PBEsol run on HfO2: the (−111) surface of monoclinic HfO2 with 5 F and 1 H added, and 2 O removed, structure 1443a0 finished: energy relative to the initial configuration = 0.00 eV